DFT results

Q: What does r²SCAN, for the best-conducting or the mean polarisation give for La3P2Te (C2/m)?
A: The lowest plasmon energy for the electric field along the most conductive direction or averaged over directions is 1.16 eV.

Task: estimate the r²SCAN, for the best-conducting or the mean polarisation result for Mo6Fe7 (R-3m).
Answer: lowest plasmon energy for the electric field along the most conductive direction or averaged over directions 10.05 eV

Q: What does r²SCAN+rVV10, for the best-conducting or the mean polarisation give for Sc3NiSn2 (Pnma) (remark: above a zero of ε1 at 0.22 eV that is too damped to count)?
A: The lowest plasmon energy for the electric field along the most conductive direction or averaged over directions is 14.40 eV.

Q: What does r²SCAN, for the best-conducting or the mean polarisation give for ScNb2C3 (Pnma) (remark: above a zero of ε1 at 1.32 eV that is too damped to count)?
A: The lowest plasmon energy for the electric field along the most conductive direction or averaged over directions is 21.91 eV.

Task: estimate the r²SCAN, for the best-conducting or the mean polarisation result for Sc4In3Al (P4/mmm) (remark: above a zero of ε1 at 1.38 eV that is too damped to count).
Answer: lowest plasmon energy for the electric field along the most conductive direction or averaged over directions 13.83 eV

Task: estimate the r²SCAN, for the best-conducting or the mean polarisation result for filled beta-Mn-type Mo3Ni2N (remark: above a zero of ε1 at 0.51 eV that is too damped to count).
Answer: lowest plasmon energy for the electric field along the most conductive direction or averaged over directions 15.26 eV

Q: What does r²SCAN, for the best-conducting or the mean polarisation give for SrNdPt4 (F-43m) (remark: above a zero of ε1 at 0.82 eV that is too damped to count)?
A: The lowest plasmon energy for the electric field along the most conductive direction or averaged over directions is 12.11 eV.

Task: estimate the r²SCAN+rVV10, for the best-conducting or the mean polarisation result for Hf2NbIn (Cmcm) (remark: above a zero of ε1 at 1.41 eV that is too damped to count).
Answer: lowest plasmon energy for the electric field along the most conductive direction or averaged over directions 17.12 eV

Task: estimate the r²SCAN, for the best-conducting or the mean polarisation result for Sc4GeS2 (Pnma) (remark: above a zero of ε1 at 1.86 eV that is too damped to count).
Answer: lowest plasmon energy for the electric field along the most conductive direction or averaged over directions 17.67 eV

Task: estimate the r²SCAN, for the best-conducting or the mean polarisation result for Ti3N (R-3c) (remark: above a zero of ε1 at 0.62 eV that is too damped to count).
Answer: lowest plasmon energy for the electric field along the most conductive direction or averaged over directions 13.73 eV

Task: estimate the r²SCAN, for the best-conducting or the mean polarisation result for La4Mg3Al (R-3m) (remark: above a zero of ε1 at 0.65 eV that is too damped to count).
Answer: lowest plasmon energy for the electric field along the most conductive direction or averaged over directions 5.00 eV

Task: estimate the r²SCAN, for the best-conducting or the mean polarisation result for Sc4Rh7As6 (Im-3m) (remark: above a zero of ε1 at 0.54 eV that is too damped to count).
Answer: lowest plasmon energy for the electric field along the most conductive direction or averaged over directions 20.15 eV

Task: estimate the r²SCAN, for the best-conducting or the mean polarisation result for VCrB4 (P6/mmm) (remark: above a zero of ε1 at 0.73 eV that is too damped to count).
Answer: lowest plasmon energy for the electric field along the most conductive direction or averaged over directions 10.05 eV

Task: estimate the r²SCAN, for the best-conducting or the mean polarisation result for TiWTc2 (Fm-3m) (remark: above a zero of ε1 at 0.87 eV that is too damped to count).
Answer: lowest plasmon energy for the electric field along the most conductive direction or averaged over directions 10.88 eV

Task: estimate the r²SCAN, for the best-conducting or the mean polarisation result for Ti5MnSb2 (I4/mcm) (remark: above a zero of ε1 at 1.04 eV that is too damped to count).
Answer: lowest plasmon energy for the electric field along the most conductive direction or averaged over directions 17.89 eV

Task: estimate the r²SCAN, for the best-conducting or the mean polarisation result for Sc3TiN4 (Cmmm).
Answer: lowest plasmon energy for the electric field along the most conductive direction or averaged over directions 1.57 eV

Task: estimate the r²SCAN+rVV10, for the best-conducting or the mean polarisation result for ScTaGe (P4/nmm) (remark: above a zero of ε1 at 1.09 eV that is too damped to count).
Answer: lowest plasmon energy for the electric field along the most conductive direction or averaged over directions 17.85 eV

Task: estimate the r²SCAN, for the best-conducting or the mean polarisation result for Mg4AuHg (Pmc21).
Answer: lowest plasmon energy for the electric field along the most conductive direction or averaged over directions 10.40 eV

Task: estimate the r²SCAN+rVV10, for the best-conducting or the mean polarisation result for K2Cr3Te6 (C2/m).
Answer: lowest plasmon energy for the electric field along the most conductive direction or averaged over directions 0.97 eV

Q: What does r²SCAN, for the best-conducting or the mean polarisation give for Sc2PdIn8 (P4/mmm)?
A: The lowest plasmon energy for the electric field along the most conductive direction or averaged over directions is 12.12 eV.

Task: estimate the r²SCAN, for the best-conducting or the mean polarisation result for Rh3Bi2S2 (C2/m) (remark: above a zero of ε1 at 0.42 eV that is too damped to count).
Answer: lowest plasmon energy for the electric field along the most conductive direction or averaged over directions 20.12 eV

Q: What does r²SCAN+rVV10, for the best-conducting or the mean polarisation give for GaSn2Bi (I-42d) (remark: above a zero of ε1 at 0.27 eV that is too damped to count)?
A: The lowest plasmon energy for the electric field along the most conductive direction or averaged over directions is 12.93 eV.

Task: estimate the r²SCAN, for the best-conducting or the mean polarisation result for YPtGa (Pnma) (wavelength: 633, thickness: 10) (remark: above a zero of ε1 at 2.42 eV that is too damped to count).
Answer: lowest plasmon energy for the electric field along the most conductive direction or averaged over directions 14.08 eV

Q: What does r²SCAN+D4, for the best-conducting or the mean polarisation give for Ta4Nb3 (R-3m) (remark: above a zero of ε1 at 2.09 eV that is too damped to count)?
A: The lowest plasmon energy for the electric field along the most conductive direction or averaged over directions is 13.87 eV.

Q: What does r²SCAN, for the best-conducting or the mean polarisation give for Hf4AlC2 (P63/mmc) (remark: above a zero of ε1 at 1.75 eV that is too damped to count)?
A: The lowest plasmon energy for the electric field along the most conductive direction or averaged over directions is 19.51 eV.

Q: What does r²SCAN+U, for the best-conducting or the mean polarisation give for cubic perovskite BaFeO3 (wavelength: 633, thickness: 10) (remark: above a zero of ε1 at 1.23 eV that is too damped to count)?
A: The lowest plasmon energy for the electric field along the most conductive direction or averaged over directions is 3.89 eV.

Task: estimate the r²SCAN+rVV10, for the best-conducting or the mean polarisation result for YNiGe2 (Cmcm) (remark: above a zero of ε1 at 1.75 eV that is too damped to count).
Answer: lowest plasmon energy for the electric field along the most conductive direction or averaged over directions 16.51 eV

Q: What does r²SCAN, for the best-conducting or the mean polarisation give for Li4Pd3 (I4/mmm)?
A: The lowest plasmon energy for the electric field along the most conductive direction or averaged over directions is 7.23 eV.

Q: What does r²SCAN+rVV10, for the best-conducting or the mean polarisation give for Ho2ZnSb4 (P-4m2) (remark: above a zero of ε1 at 1.67 eV that is too damped to count)?
A: The lowest plasmon energy for the electric field along the most conductive direction or averaged over directions is 15.12 eV.

Q: What does r²SCAN, for the best-conducting or the mean polarisation give for SrY8Co4 (I4/m) (remark: above a zero of ε1 at 0.42 eV that is too damped to count)?
A: The lowest plasmon energy for the electric field along the most conductive direction or averaged over directions is 11.16 eV.

Q: What does r²SCAN, for the best-conducting or the mean polarisation give for Ti2NbGe2 (P4/mbm) (remark: above a zero of ε1 at 0.82 eV that is too damped to count)?
A: The lowest plasmon energy for the electric field along the most conductive direction or averaged over directions is 19.18 eV.

Task: estimate the r²SCAN+rVV10, for the best-conducting or the mean polarisation result for Ti2ZnN (Cmcm) (remark: above a zero of ε1 at 1.32 eV that is too damped to count).
Answer: lowest plasmon energy for the electric field along the most conductive direction or averaged over directions 15.36 eV